Simulation summary

compound & space group & case & method & remark & ⁵³Cr isotropic hyperfine parameter a [MHz] & anisotropic hyperfine constant b of ⁵³Cr (A∥ = a + 2b) [MHz] \\
\hline
zinc-blende GaP & F-43m & Cr on Ga's site, charge -2, spin 5/2, about Td symmetry, nucleus: Cr with 4 P at 2.40 Å, part of the defect and with the most spin & r2SCAN on HSE06 geometries & transition-metal guests' couplings missed their lab check; the orbital term is left out, and may be large; in a test radical the isotropic part was over 25% off the all-electron value & 6.07 & 0.00 \\
zinc-blende SiGe & F-43m & Cr on Si's site, an ordered alloy, charge -1, spin 3/2, about C3v symmetry, nucleus: Cr with 4 Ge at 2.45 to 2.46 Å, part of the defect and with the most spin & PBEsol on HSE06 geometries & transition-metal guests' couplings missed their lab check; may be spin-contaminated; the orbital term is left out, and may be large & 8.36 & -0.93 \\